Simulation summary

With r²SCAN+rVV10 with HSE06 band edges, we obtain for Pm-3n Nb3Ge(111) on P63/m Si3N4(0001) (remark: this method failed a lab check: a barrier's change between two metals on one substrate) an electron barrier of 4.14 eV and a hole barrier of 1.65 eV.

With r2SCAN, we obtain for Hf on GaSb(001) an interface energy of -0.0127 J/m².

Calculations on monolayer BiOCl stacked on monolayer GaSe with r²SCAN+rVV10 with HSE06 band edges (remark: this method failed a lab check: barrier for holes) yield a hole barrier from the lower sheet into the upper of 1.84 eV.

Calculations on a (101) slab of Ca-Hg compound Ca2Hg (Pnma, no. 62) with r2SCAN yield a work function of 3.0 eV.

With r²SCAN+rVV10 with HSE06 band edges, we obtain for the Rh(001)/baddeleyite-structured ZrO2(−111) interface an electron barrier of 2.06 eV.

Calculations on P-3m1 Sb2Te(0001) on I-42d CaGeN2(110) with r²SCAN+rVV10 (remark: this method failed a lab check: work of separation) yield a work of separation of 0.605 J/m².

Calculations on Pm-3m RbCaF3(110) on Fdd2 Au2O3(010) with r²SCAN+rVV10 with HSE06 band edges yield a valence offset (film less substrate) of -3.06 eV and a conduction offset (film less substrate) of 3.16 eV.

Calculations on a rhombohedral GeTe(11-20)/tetragonal PtS(112) heterostructure, lattice match 2 with r²SCAN+rVV10 with HSE06 band edges yield a valence offset (film less substrate) of 0.563 eV and a conduction offset (film less substrate) of -0.298 eV.

With r²SCAN+rVV10, we obtain for tetragonal InGaP2(100) [zincblende (110)] covered by tetragonal PbTiO3(100) a work of separation of 0.801 J/m², a shortest distance across of 2.20 Å and an interface dipole of -0.308 eV.

With r²SCAN+rVV10, we obtain for cubic GaSb(110) covered by zircon-type HfSiO4(100) a work of separation of 0.790 J/m², a shortest distance across of 2.01 Å and an interface dipole of -0.0548 eV.

Calculations on a CsCl-type SmRh(110)/zircon-type CaCrO4(101) stack with r²SCAN+rVV10 with HSE06 band edges (remark: this method failed a lab check: a barrier's change between two metals on one substrate; 4f levels left out) yield an electron barrier of 0.210 eV and a hole barrier of 3.35 eV.

Calculations on P-4m2 AlGaAs2(100) [zincblende (110)] on P-3m1 HfS2(0001) with r²SCAN+rVV10 with HSE06 band edges yield a valence offset (film less substrate) of 1.18 eV and a conduction offset (film less substrate) of 1.09 eV.

Calculations on an a-Si3N4 gate dielectric on GaN with dielectric-dependent PBE0 (remark: a learned potential made the glass) yield a theoretical insulator gap of 4.66 eV.

With r²SCAN+rVV10, we obtain for C2/m CoGe(100) on P212121 ZnO2H2(001) a shortest distance across of 1.90 Å and an interface dipole of -0.731 eV.

With r²SCAN+rVV10, we obtain for I4/mcm Mo5Si3(101) on P4/mmm FePt(101) a work of separation of 4.03 J/m², a shortest distance across of 2.41 Å and a contact potential of -0.158 eV.

Calculations on a hexagonal WC(10-10)/olivine-type BeAl2O4(010) stack, lattice match 2 with r²SCAN+rVV10 with HSE06 band edges (remark: this method failed a lab check: a barrier's change between two metals on one substrate) yield an electron barrier of 3.81 eV and a hole barrier of 4.59 eV.